r²SCAN+rVV10 run on GeSbTe3(10-14) (#148), terminated by Te over Te, Sb and Ge finished: Δz of surface Te (positive away from the slab center) = -0.04 angstrom
DFT-r2SCAN run on SrSc3(BO3)4(01-12) (#155), terminated by a half-occupied layer of O over ScB, a half-occupied layer of O and O finished: Δz of surface O (positive away from the slab center) = -0.13 angstrom
DFT-r2SCAN run on Zr4O(10-11) (#148), terminated by a half-occupied layer of O over Zr, Zr, Zr and O finished: Δz of surface O (positive away from the slab center) = -0.17 angstrom
DFT-r2SCAN run on ZnHfN2(100) (#141), terminated by ZnHfN2 over ZnHfN2 finished: Δz of surface Zn (positive away from the slab center) = -0.08 angstrom, Δz of surface Hf (positive away from the slab center) = -0.12 angstrom, Δz of surface N (positive away from the slab center) = -0.02 angstrom
DFT-r2SCAN run on YbAu2Si2 (I4/mmm), (103) surface, ending in Au over Si finished: Δz of surface Au (positive away from the slab center) = -0.32 angstrom
r²SCAN+U run on Mn2Nb2O7 (C2/m), (021) surface, ending in O over O finished: Δz of surface O (positive away from the slab center) = -0.12 angstrom
DFT-r2SCAN run on Hf5Si3(0001) (#193), terminated by a half-occupied layer of Hf over Hf3Si3 finished: Δz of surface Hf (positive away from the slab center) = -0.03 angstrom
DFT-r2SCAN run on tetragonal barium dioxide(105) (#139), terminated by a half-occupied layer of BaO2 over BaO2 finished: Δz of surface Ba (positive away from the slab center) = -0.17 angstrom, Δz of surface O (positive away from the slab center) = -0.05 angstrom